First-principles data

compound, space group, theory, energy of formation [eV per atom]
Sn9InLa2, "P4/mmm, no. 123", DFT (r2SCAN), -0.30
ScRu2IrC, P4/mmm, DFT (r2SCAN), -0.38
Ni3Li2O6, "P-1, no. 2", r2SCAN+U, -1.30
In2MnSeS3, "P1, no. 1", r2SCAN+rVV10, -0.81
PuBa2SbO6, "I4/m, no. 87", DFT (r2SCAN), -2.80
In2IrY5, "Pnma, no. 62", DFT (r2SCAN), -0.66
Ba6NSe2I3, "C2/m, no. 12", r2SCAN+rVV10, -1.77
Ag5Au6In, Immm, DFT (r2SCAN), -0.10